[PBEsol] chromium iron arsenide CrFeAs (P4/nmm, No. 129) (remark: doubtful): lattice constant a = 3.568 Å, lattice constant c = 5.853 Å, density = 8.144 g/cm³, mean distance to the nearest neighbour = 2.377 Å, shortest distance between two atoms = 2.368 Å